Computed values

When Li on the Ni site in Ca₂NiAgC (space group P4/mmm) (25% Li) is calculated with TM, the D(E) averaged from about 0.4 eV below to about 0.4 eV above EF is 0.416 states/eV per atom.

We ran LDA on ordered Ti₄Al₁.₅Ga₁.₅ (space group C2/m) and found that its D(E) averaged from about 0.4 eV below to about 0.4 eV above EF is 0.616 states/eV per atom.

When Hf3CuZn8 (space group Cm) is calculated with HSE12s, the D(E) averaged from about 0.4 eV below to about 0.4 eV above EF is 0.502 states/eV per atom.

We ran PBEsol+D3(BJ) on Ga on the Mo site in alpha-molybdenum diboride (1 in 8) and found that its D(E) averaged from about 0.4 eV below to about 0.4 eV above EF is 0.444 states/eV per atom.

When Mn on the Fe site (next to 4 Co, 4 Fe and 4 Pd) in Fe₅Co₂Pd₂Ni (space group P4/mmm) (20% Mn) is calculated with HISS (remark: doubtful: the cell isn't fully relaxed), the D(E) averaged from about 0.4 eV below to about 0.4 eV above EF is 0.211 states/eV per atom, the spin polarisation near the Fermi level is 6.63 %, the total spin moment ms of the cell is 23 Bohr magnetons and the maximum spin magnetic moment on a single atom is 4.244 Bohr magnetons.

We ran r2SCAN+rVV10 on NbV₄In (space group F4̄3m) and found that its D(E) averaged from about 0.4 eV below to about 0.4 eV above EF is 1.148 states/eV per atom.

When Os on the Ru site in V₂Ru (space group I4/mmm) (1 in 9) is calculated with PBEsol, the D(E) averaged from about 0.4 eV below to about 0.4 eV above EF is 0.791 states/eV per atom.

When Zn substituting for Ni (site 1 of 5) in Fe5Pt4Ni7 (space group Pmmm) (14.3% Zn) is calculated with LDA, the D(E) averaged from about 0.4 eV below to about 0.4 eV above EF is 1.037 states/eV per atom, the spin polarisation near the Fermi level is -43.42 %, the total spin moment ms of the cell is 18.71 Bohr magnetons and the maximum spin magnetic moment on a single atom is 2.834 Bohr magnetons.

When Bi3Se4 (space group R-3m) is calculated with rVV10, the D(E) averaged from about 0.4 eV below to about 0.4 eV above EF is 0.412 states/eV per atom.

When a neutral Cu-on-Si antisite (site 1 of 2) in Cu2Si (space group P-62m) (27-atom cell) is calculated with HSE12s, the D(E) averaged from about 0.4 eV below to about 0.4 eV above EF is 0.204 states/eV per atom.

When Zr₄InGe (space group P4/mcc) is calculated with r2SCAN, the D(E) averaged from about 0.4 eV below to about 0.4 eV above EF is 0.846 states/eV per atom.

We ran r2SCAN+rVV10 on a neutral vacant In site (site 1 of 2) in Pd₁₅AuIn₄ (space group P4/mmm) (40-atom cell) and found that its D(E) averaged from about 0.4 eV below to about 0.4 eV above EF is 0.831 states/eV per atom.

When Au on the Ag site in Ca₂Ag (space group I4/mmm) (1 in 9) is calculated with PBEsol, the D(E) averaged from about 0.4 eV below to about 0.4 eV above EF is 0.829 states/eV per atom.

We ran BEEF-vdW on a neutral Pt-on-Al antisite defect in RuPtNi₂Al₄ (space group P4/mmm) (32-atom cell) and found that its D(E) averaged from about 0.4 eV below to about 0.4 eV above EF is 0.384 states/eV per atom.

We ran HSE06 on a neutral C self-interstitial in Co₂HfCSi (space group Cmcm) (30-atom cell) and found that its D(E) averaged from about 0.4 eV below to about 0.4 eV above EF is 0.437 states/eV per atom.

We ran optPBE-vdW on a neutral vacant Pd site in CaPd₂Ag₄ (space group I4/mmm) (28-atom cell) and found that its D(E) averaged from about 0.4 eV below to about 0.4 eV above EF is 0.346 states/eV per atom.